β-Si3N4(0001), surface coverage 6.0 NH2 nm⁻² and 6.0 NH nm⁻², reaction N-H* + SiCl4 → N-SiCl3* + HCl (first ligand exchange), surface cell area 1.50 nm²; HSE06-D3(BJ)//r2SCAN+rVV10 (remark: r2SCAN+rVV10 missed its lab check on barriers; a lower path may exist); transition-state energy (relative to the separated reactants): -0.25 eV; reverse barrier (from the adsorbed state): 0.39 eV
organosilicate glass (SiCOH) with one methyl group to three Si (modelled as Si30C10O55H30), reaction Si-CH3 + HBr → Si-Br + CH4 of one molecule with one Si-CH3 bond, lowest found in a search over such bonds; rev-vdW-DF2 on r2SCAN+rVV10 geometries (remark: barely checked against measurements; the glass is a bond-switching model; probably about 0.2 eV too low, to judge by coupled cluster on molecules); transition-state energy (relative to the free gas and the empty glass): 1.30 eV
non-crystalline Si4O5N2, reaction Si-N + HCl → Si-Cl + H-N of one molecule with one Si-N bond, cleavage of one typical 1.73 Å bond between the attacked Si (bonded to 2 O, 2 N) and N (bonded to 3 Si, at 107° and 129° to the cleaved bond); rev-vdW-DF2 on r2SCAN+rVV10 geometries (remark: barely checked against measurements; a learned potential made the glass; probably about 0.2 eV too low, to judge by coupled cluster on molecules; the attacked bond doesn't fully break); transition-state energy (relative to the free gas and the empty glass): 1.45 eV; activation barrier (from the molecule's lowest state beside the bond): 1.89 eV
non-crystalline Ga2O3, reaction Ga-O + NH3 → Ga-NH2 + H-O of one molecule with one Ga-O bond, attack on the Ga of an GaO4 unit at one 1.78 Å bond chosen for a low saddle point, leaving O shared by 2 Ga with a bridging angle of 140°; r2SCAN on r2SCAN+rVV10 geometries (remark: barely checked against measurements; a learned potential made the glass; other bonds change too; probably about 0.2 eV too low, to judge by coupled cluster on molecules; the search is unsure in glasses with a metal; the attacked bond doesn't fully break); transition-state energy (relative to the free gas and the empty glass): 0.55 eV; activation barrier (from the molecule's lowest state beside the bond): 0.43 eV
hydroxylated (0001) surface of hexagonal La2O3 with 10.0 OH groups per nm², reaction O-H* + TaCl5 → O-TaCl4* + HCl (first ligand exchange), surface cell area 1.20 nm²; HSE06-D3(BJ)//r2SCAN+rVV10 (remark: r2SCAN+rVV10 missed its lab check on barriers; a higher saddle may lie on the way; the saddle covers only a later part of the step; the saddle may be that of another motion); transition-state energy (relative to the separated reactants): -2.91 eV
amorphous SiO2 of ordinary density, built by bond switching, reaction Si-O + HBr → Si-Br + H-O of one molecule with one Si-O bond, at one 1.62 Å bond picked for a low transition state, with the attacked Si bonded to 4 O, and the leaving O to 2 Si at an angle of 122° to the bond; PBE0-D3(BJ) on r2SCAN+rVV10 geometries (remark: barely checked against measurements; the glass is a bond-switching model; probably about 0.2 eV too low, to judge by coupled cluster on molecules; the attacked bond doesn't fully break); transition-state energy (relative to the free gas and the empty glass): 0.59 eV; activation barrier (from the molecule's lowest state beside the bond): 0.45 eV
non-crystalline La2Si2O7, reaction La-O + CH3OH → La-OCH3 + H-O of one molecule with one La-O bond, averaged over 2 representative bonds; rev-vdW-DF2 on r2SCAN+rVV10 geometries (remark: barely checked against measurements; a learned potential made the glass; probably about 0.2 eV too low, to judge by coupled cluster on molecules; the search is unsure in glasses with a metal; the molecule may have easier ways to react); transition-state energy (relative to the free gas and the empty glass): 1.94 eV
adsorbate-free Cu(110), reaction CoCp(CO)2 → Co(C5H5)(CO)* + CO* (dissociative adsorption), surface cell area 1.08 nm²; r2SCAN+rVV10 (remark: this method missed its lab check on barriers; a higher saddle may lie on the way; a structure isn't fully relaxed); transition-state energy (relative to the separated reactants): -1.70 eV; reverse barrier: 0.51 eV
non-crystalline GeO2, reaction Ge-O + NH3 → Ge-NH2 + H-O of one molecule with one Ge-O bond, one typical bond, r = 1.76 Å, attacked Ge (O at 1.74, 1.75, 1.76 and 1.77 Å), leaving O (2 Ge, 126° to the bond); r2SCAN on r2SCAN+rVV10 geometries (remark: barely checked against measurements; a learned potential made the glass; other bonds change too; probably about 0.2 eV too low, to judge by coupled cluster on molecules; the highest of 2 saddles; the attacked bond doesn't fully break; a higher saddle may lie on the way); transition-state energy (relative to the free gas and the empty glass): 0.98 eV
a-SiC:H with 42 at.% H (modeled as Si40C44H60), reaction Si-CH3 + CH3OH → Si-OCH3 + CH4 of one molecule with one Si-CH3 bond, min. found across such bonds; r2SCAN on r2SCAN+rVV10 geometries (remark: barely checked against measurements; the glass is a bond-switching model; probably about 0.2 eV too low, to judge by coupled cluster on molecules); transition-state energy (relative to the free gas and the empty glass): 2.04 eV
non-crystalline LaAlO3, reaction Al-O + CH3OH → Al-OCH3 + H-O of one molecule with one Al-O bond, at one 1.72 Å bond between the attacked Al (bonded to 4 O) and the leaving O (bonded to 1 Al and 2 La, at 103° and 143° to the bond), selected for its low transition state; PBE0-D3(BJ) on r2SCAN+rVV10 geometries (remark: barely checked against measurements; a learned potential made the glass; other bonds change too; probably about 0.2 eV too low, to judge by coupled cluster on molecules; the search is unsure in glasses with a metal; the attacked bond doesn't fully break; a higher saddle may lie on the way); transition-state energy (relative to the free gas and the empty glass): 0.60 eV
non-crystalline ZrSiO4, reaction Si-O + H2 → Si-H + H-O of one molecule with one Si-O bond, attack on Si bonded to 4 O, cleaving one typical 1.64 Å bond to O that bridges 2 Si at 120°; PBE0-D3(BJ) on r2SCAN+rVV10 geometries (remark: barely checked against measurements; a learned potential made the glass; other bonds change too; probably about 0.2 eV too low, to judge by coupled cluster on molecules; the search is unsure in glasses with a metal; the highest of 2 saddles); transition-state energy (relative to the free gas and the empty glass): 2.38 eV; activation barrier (from the molecule's lowest state beside the bond): 2.33 eV
amorphous GeSe2, reaction Se-Se + H2 → Se-H + H-Se of one molecule with one Se-Se bond, at one 2.41 Å bond picked for a low transition state, with the attacked Se bonded to 1 Ge and 1 Se, and the leaving Se to 1 Se and 1 Ge at an angle of 96° to the bond; rev-vdW-DF2 on r2SCAN+rVV10 geometries (remark: barely checked against measurements; a learned potential made the glass; probably about 0.2 eV too low, to judge by coupled cluster on molecules); transition-state energy (relative to the free gas and the empty glass): 1.29 eV; activation barrier (from the molecule's lowest state beside the bond): 1.14 eV
non-crystalline GeSe, reaction Ge-Se + HCl → Ge-Cl + H-Se of one molecule with one Ge-Se bond, min. found across such bonds; PBE0-D3(BJ) on r2SCAN+rVV10 geometries (remark: barely checked against measurements; a learned potential made the glass; probably about 0.2 eV too low, to judge by coupled cluster on molecules; the molecule may have easier ways to react; the attacked bond doesn't fully break); transition-state energy (relative to the free gas and the empty glass): 0.30 eV
amorphous ZnSnO3, reaction Zn-O + H2 → Zn-H + H-O of one molecule with one Zn-O bond, lowest found in a search over such bonds; r2SCAN+rVV10 (remark: barely checked against measurements; a learned potential made the glass; probably about 0.2 eV too low, to judge by coupled cluster on molecules; the search is unsure in glasses with a metal; reducing the cations instead may be far more favourable; the molecule may have easier ways to react; includes a lasting rearrangement of the glass); transition-state energy (relative to the free gas and the empty glass): 0.76 eV
non-crystalline Ta2O5, reaction Ta-O + HCl → Ta-Cl + H-O of one molecule with one Ta-O bond, one scissile bond of 2.01 Å selected for a low-lying transition state, with 5 O around the target Ta and 3 Ta around the leaving O, whose other bonds are at 100° and 141° to it; PBE0-D3(BJ) on r2SCAN+rVV10 geometries (remark: barely checked against measurements; a learned potential made the glass; probably about 0.2 eV too low, to judge by coupled cluster on molecules; the search is unsure in glasses with a metal; the attacked bond doesn't fully break); transition-state energy (relative to the free gas and the empty glass): 0.40 eV; activation barrier (from the molecule's lowest state beside the bond): 0.31 eV
a-SiOₓ (x = 1.5, Si44O66 model), reaction Si-O + NH3 → Si-NH2 + H-O of one molecule with one Si-O bond, single representative bond, d(Si–O) = 1.62 Å, ∠Si–O–Si = 150°, attacked Si bonded to 3 O + 1 Si, leaving O to 2 Si; r2SCAN+rVV10 (remark: barely checked against measurements; the glass is a bond-switching model; probably about 0.2 eV too low, to judge by coupled cluster on molecules); transition-state energy (relative to the free gas and the empty glass): 1.88 eV; activation barrier (from the molecule's lowest state beside the bond): 2.42 eV
amorphous SiOCN with 11% H (modelled as Si40O40N18C10H14), reaction Si-O + H2S → Si-SH + H-O of one molecule with one Si-O bond, mean over 3 typical bonds; r2SCAN on r2SCAN+rVV10 geometries (remark: barely checked against measurements; the glass is a bond-switching model; probably about 0.2 eV too low, to judge by coupled cluster on molecules; at some sites the attacked bond doesn't fully break); transition-state energy (relative to the free gas and the empty glass): 2.89 eV; activation barrier (from the molecule's lowest state beside the bond): 2.53 eV
non-crystalline GeS2, reaction Ge-S + HBr → Ge-Br + H-S of one molecule with one Ge-S bond, attack on Ge bonded to 4 S, cleaving one typical 2.21 Å bond to S that bridges 2 Ge at 98°; r2SCAN on r2SCAN+rVV10 geometries (remark: barely checked against measurements; a learned potential made the glass; probably about 0.2 eV too low, to judge by coupled cluster on molecules; leaves out any barrier to the bond's final parting); transition-state energy (relative to the free gas and the empty glass): 1.42 eV; activation barrier (from the molecule's lowest state beside the bond): 0.69 eV
OH-terminated α-Al2O3(0001) with a bridging-OH coverage of 15.3 per nm², reaction O-AlMeCl* + O3 → O-AlCl(OOOMe)* (oxidant's insertion; following O-H* + AlMe2Cl → O-AlMeCl* + CH4; the grafted Al is bonded to one O and two OH of the surface), surface cell area 1.37 nm²; HSE06-D3(BJ)//r2SCAN+rVV10 (remark: not checked against measurements; a barrierless path may exist; a higher saddle may lie on the way; one determinant describes ozone poorly; the saddle covers only a later part of the step); transition-state energy (relative to the separated reactants): -1.23 eV
Si(111):F with one F per top Si, etch step (*Si)SiF3 + Cl(g) → *Si• + SiClF3(g) (Cl• breaking the last Si-Si back bond; once the site has reacted with 2 F2), surface unit cell of 1.15 nm²; r2SCAN+rVV10 (remark: this method missed its lab check on barriers; an adsorbed atom starts beneath the surface; semilocal DFT tends to lower or remove radicals' barriers; without the halogen atom's spin-orbit coupling); transition-state energy (relative to the separated reactants): -0.01 eV
amorphous As2Se3, reaction Se-Se + H2O → Se-OH + H-Se of one molecule with one Se-Se bond, at one 2.36 Å bond picked as typical, with the attacked Se bonded to 1 Se and 1 As, and the leaving Se to 1 Se and 1 As at an angle of 108° to the bond; r2SCAN+rVV10 (remark: barely checked against measurements; a learned potential made the glass; probably about 0.2 eV too low, to judge by coupled cluster on molecules; the highest of 2 saddles); transition-state energy (relative to the free gas and the empty glass): 2.18 eV; activation barrier (from the molecule's lowest state beside the bond): 2.58 eV
amorphous SiBCN with 8% H (modelled as Si28B24N54C8H10), reaction B-C + CH3OH → B-OCH3 + H-C of one molecule with one B-C bond, at one 1.6 Å bond picked as typical, with the attacked B bonded to 2 N and 1 C, and the leaving C to 4 B at angles of 108°, 118° and 119° to the bond; rev-vdW-DF2 on r2SCAN+rVV10 geometries (remark: barely checked against measurements; the glass is a bond-switching model; this glass's gap and easiest reactions may be those of defects; probably about 0.2 eV too low, to judge by coupled cluster on molecules); transition-state energy (relative to the free gas and the empty glass): 1.48 eV; activation barrier (from the molecule's lowest state beside the bond): 2.34 eV
non-crystalline InGaZnO4, reaction In-O + H2S → In-SH + H-O of one molecule with one In-O bond, averaged over 2 representative bonds; r2SCAN on r2SCAN+rVV10 geometries (remark: barely checked against measurements; a learned potential made the glass; probably about 0.2 eV too low, to judge by coupled cluster on molecules; the search is unsure in glasses with a metal; many such bonds gave no path; the molecule may have easier ways to react; at some sites the attacked bond doesn't fully break); transition-state energy (relative to the free gas and the empty glass): 3.69 eV